Formula & Space group & Method & Volume [Å3/atom] \\
\hline
CdHg$_{5}$Te$_{6}$ & P31m & PET-OMAD-S (machine-learned potential) & 34.6 \\